DFT results

* Si (Fd-3m) with Bi on 1.56% of the Si sites (7.7×10²⁰ cm⁻³), periodic array of neutral dopants, at the undoped r2SCAN lattice, no spin-orbit coupling: LAK on r²SCAN geometries (remark: the same calculation in HSE06 missed its lab check) m*_opt (undoped host, rigid bands, same electron concentration) 0.375 mₑ, bare plasma frequency ω_p of the pristine host under rigid-band n-type doping to the same carrier density 1.69 eV
* a (111) superlattice of perovskite SrTiO3 and CaHfO3, 1 and 1 cation planes in turn, stress-free, space group Pc, pseudocubic axes a ≤ b ≤ c: LDA (remark: not checked against measurements; omits the quantum motion that keeps real SrTiO3 non-polar) average a-axis polar displacement of titanium atoms 0.001 Å, b component of the average Ti polar displacement 0.007 Å, mean Ti polar displacement ⟨u_c⟩ 0.007 Å